First-principles data

| Compound | Symmetry | Method | Result |
|---|---|---|---|
| ULi4S4 | C2/m | r2SCAN | energy offset ΔE to the next same-spin valence band 0.47 eV |
| Pu2AcRb3O9 | P-3m1 | r2SCAN | energy offset ΔE to the next same-spin valence band 0.81 eV |
| Cs3Ba2US6 | C2/m | r²SCAN+rVV10 | energy offset ΔE to the next same-spin valence band 0.54 eV; ΔE to VB top of opposite spin 0.60 eV |
| CeSCl | P2_1/c | r²SCAN+rVV10 | energy offset ΔE to the next same-spin valence band 0.00 eV; ΔE to VB top of opposite spin 1.66 eV |
| Co2Sr5F16 | Ccce | r²SCAN+U | energy offset ΔE to the next same-spin valence band 0.00 eV |
| Ga2MnTeO8 | Cmmm | r²SCAN+U | energy offset ΔE to the next same-spin valence band 0.36 eV |
| Gd2BaS4 | Pnma | r²SCAN+rVV10 | energy offset ΔE to the next same-spin valence band 0.00 eV |
| MnSbO4 | Cmmm | r²SCAN+U | energy offset ΔE to the next same-spin valence band 0.45 eV |
| TlFeF4 | C2/c | r²SCAN+U | energy offset ΔE to the next same-spin valence band 0.58 eV |
| AmOS | Cmce | r2SCAN | energy offset ΔE to the next same-spin valence band 0.03 eV |
| Mn2NiTl3Cl9 | P-3m1 | r²SCAN+U | energy offset ΔE to the next same-spin valence band 0.00 eV |
| NbNiLi4O6 | C2 | r²SCAN+U | energy offset ΔE to the next same-spin valence band 0.69 eV |
| MoV2BaO8 | C2/m | r²SCAN+U | energy offset ΔE to the next same-spin valence band 0.05 eV |
| Tl2VBrCl5 | Imm2 | r²SCAN+U+rVV10 | energy offset ΔE to the next same-spin valence band 0.16 eV |
| VNbPaO6 | P-31c | r²SCAN+U | energy offset ΔE to the next same-spin valence band 0.09 eV |
| VHf2Sr3O9 | C2/m | r²SCAN+U | energy offset ΔE to the next same-spin valence band 1.10 eV |